Computed values

rhombohedral GaHfOSe2 (R3m) by r2SCAN => heat of formation -1.83 eV atom⁻¹
tetragonal CuAlSi2P4 (I-4) by HSE06 => heat of formation -0.40 eV atom⁻¹
monoclinic CrCl2 (C2/m) by r2SCAN+U+rVV10 => heat of formation -1.35 eV atom⁻¹ [experiment: CrCl2 (orthorhombic, Pnnm): formation enthalpy -395.4 kJ/mol (298 K)]
monoclinic K8FeW3O16 (P2/m) by r2SCAN+U => heat of formation -2.08 eV atom⁻¹
tetragonal ThNTe3 (P4/nmm) by r2SCAN+rVV10 => heat of formation -0.94 eV atom⁻¹
Pr23Mg4Pt7 (P63mc) by r2SCAN => heat of formation -0.59 eV atom⁻¹
triclinic KBa31Ti7PN32 (P1) by r2SCANh => heat of formation -0.99 eV atom⁻¹
Tl8RuP7O16F16 (Amm2) by r2SCAN+rVV10 => heat of formation -2.18 eV atom⁻¹
BeWO4 (Pm-3n) by HSE06 => heat of formation -2.37 eV atom⁻¹
Mg13Cu15Be5 (P3m1) by PBEsol => heat of formation -0.09 eV atom⁻¹
monoclinic NaPdP2 (C2/c) by r2SCAN => heat of formation -0.52 eV atom⁻¹
SrSbO3 (P21/c) by HSE06 => heat of formation -2.01 eV atom⁻¹
rhombohedral KCuSc2S4 (R3m) by HSE06 => heat of formation -1.71 eV atom⁻¹
tetragonal BeGa2SiN4 (I-4) by r2SCAN => heat of formation -0.98 eV atom⁻¹
trigonal Ge4TeSe3 (P3m1) by r2SCAN => heat of formation -0.18 eV atom⁻¹
rhombohedral Fe26Pt3 (R3m) by r2SCAN => heat of formation 0.01 eV atom⁻¹